DFT results

At the r2SCAN meta-GGA level, BaVAsO6 [P312] shows a V/N of 14 A^3/atom.
At the r2SCAN meta-GGA level, Al₃Au₂Y [No. 191] shows a density of 8.409 g/cc, an average nearest-neighbor distance of 2.742 angstrom, a cell parameter a of 5.492 angstrom, a cell length c of 4.263 angstrom and a mean bond length between the Au site and its 6 nearest neighbours of 2.656 angstrom.